Q: What does r2SCAN meta-GGA give for YAm₆O₁₂ in R-3?
A: The magnetisation is 1.37 T and the spin polarisation at Fermi level is 100 %.

Task: estimate the r2SCAN meta-GGA result for Y₄Rh₂Cu in R-3m.
Answer: formation energy -0.6 eV/atom

Task: estimate the r2SCAN+rVV10 result for CsKBa₂I₆ in R3.
Answer: nearest neighbours (Ba–I) 3.39 Å, nearest neighbours (K–I) 3.52 Å and nearest neighbours (Cs–I) 3.75 Å

Q: What does r2SCAN+rVV10 give for Cs2NaGdP2 in Ibam?
A: The hole mass (along c) is 0.66 m_e, the hole mass (along a) is 1.1 m_e and the hole mass (along b) is 5.9 m_e.

Task: estimate the r2SCAN meta-GGA result for Ti6RhAu in Pm-3.
Answer: wavelength (dip in reflectance) 420 nm and reflectance (dip in reflectance) 43 %

Task: estimate the r2SCAN+rVV10 result for CuMgBr4 in C2/m.
Answer: volume 25 Å³/atom

Task: estimate the r2SCAN meta-GGA result for Sc6P2N in P21/c.
Answer: states at the Fermi level per eV per atom of its element (Sc 3d) 0.88, states at the Fermi level per eV per atom of its element (P 3p) 0.056 and states at the Fermi level per eV per atom of its element (N 2p) 0.072

Q: What does r2SCAN meta-GGA give for CoCuGa₂ in P4/mmm?
A: The mean Bader charge (Co) is -0.31 e, the mean Bader charge (Cu) is -0.17 e and the mean Bader charge (Ga) is 0.24 e.

Task: estimate the r2SCAN+rVV10 result for SrCa₂AgN in P4/mmm.
Answer: interband ε2 (3 eV) 8.8 and interband ε2 (5 eV) 3.5

Task: estimate the r2SCAN+U result for ZnNiCoF₆ in P-31c.
Answer: effective density of valence states at 300 K 1.3e+21 per cm³, distance to the next valence band of its spin 0.00 eV and distance to the valence top of the other spin 0.72 eV

Q: What does HSE06 hybrid DFT give for Rb₂FeTe₃O₁₂ in R-3m?
A: The computed band gap is 1.4 eV.

Task: estimate the r2SCAN meta-GGA result for Y₃Ag₈ in C2/m.
Answer: colour CIELAB (L*) 79, colour CIELAB (a*) -1, colour CIELAB (b*) 6 and colour CIELAB (C*) 6

Q: What does r2SCAN meta-GGA give for UCo₂Ge₂ in C2/m (remark: metallic, and in good metals electrons carry most of the heat)?
A: The bulk over shear modulus is 2.26, the longitudinal sound speed is 4.38 km/s, the transverse sound speed is 2.31 km/s, the mean sound speed is 2.58 km/s, the Debye temperature is 307 K and the minimum lattice thermal conductivity is 0.80 W/(m K).

Q: What does r2SCAN meta-GGA give for Zr₂ON₂ in P1?
A: The bulk over shear modulus is 2.15, the longitudinal sound speed is 7.72 km/s, the transverse sound speed is 4.14 km/s, the mean sound speed is 4.62 km/s, the Debye temperature is 585 K and the minimum lattice thermal conductivity is 1.6 W/(m K).

Task: estimate the r2SCAN meta-GGA result for Mg3PdAg in Cmcm.
Answer: permittivity at 633 nm (ε1) -9.3 and permittivity at 633 nm (ε2) 10

Q: What does r2SCAN meta-GGA give for Sr₂Fe(CN)₂ in Ibam?
A: The net magnetic moment is 0.0 μB/atom.